gaseous In(triaz)3 (triaz: 1,3-diisopropyltriazenido) was studied in PBE0-D3(BJ), where its dipole moment equals 0.00 D, its HOMO energy equals -6.11 eV, its computed HOMO-LUMO gap equals 5.77 eV, its zero-point energy equals 1611.1 kJ/mol, its standard entropy at 298 K equals 885 J/(mol K) and its harmonic wavenumber of the strongest infrared band equals 3131 cm-1.

gaseous cyclo[CH2SiH2CH2SiH2] was studied in ωB97X-D3(BJ), where its dipole moment equals 0.40 D.

Within PBE0-D3(BJ), gaseous AlCl2(NHEt) is found to have a dipole moment of 2.43 D, a HOMO energy of -7.31 eV, a computed HOMO-LUMO gap of 6.42 eV, a zero-point energy of 227.0 kJ/mol, a standard entropy at 298 K of 392 J/(mol K) and a harmonic wavenumber of the strongest infrared band of 612 cm-1.

Within ωB97X-D3(BJ), gaseous Ni(EtCp)2 is found to have a dipole moment of 0.49 D.

Within PBE0-D3(BJ), gaseous CuCl(CNMe) (CNMe: methyl isocyanide) is found to have a dipole moment of 10.06 D, a HOMO energy of -7.02 eV, a computed HOMO-LUMO gap of 5.80 eV, a zero-point energy of 128.4 kJ/mol, a standard entropy at 298 K of 335 J/(mol K) and a harmonic wavenumber of the strongest infrared band of 2329 cm-1.

Within PBE0-D3(BJ), gaseous Pd(tfac)2 (tfac: trifluoroacetylacetonato) is found to have a dipole moment of 0.15 D, a HOMO energy of -7.05 eV, a computed HOMO-LUMO gap of 4.87 eV, a zero-point energy of 477.4 kJ/mol, a standard entropy at 298 K of 634 J/(mol K) and a harmonic wavenumber of the strongest infrared band of 1664 cm-1.

gaseous Nb(C2H5)F4 was studied in ωB97X-D3(BJ), where its dipole moment equals 2.14 D.

Within ωB97M-V without VV10//ωB97X-D3(BJ), gaseous SeF (name: selenium monofluoride) is found to have a dipole moment of 1.53 D.